DFT results

DFT-HSE06 gives RbCaSbI<sub>6</sub> in P312, trigonal (+1.5% biaxial strain parallel to (0001), zero out-of-plane strain) (remark: without LO-TO splitting) a top zone-centre optical mode of 177 cm^-1.

DFT-r2SCAN gives full-Heusler MnCo<sub>2</sub>Ge (uniaxial ε_[111] = +1.6%, ε<sub>⊥</sub> = 0) (remark: without LO-TO splitting) a top zone-centre optical mode of 279 cm^-1.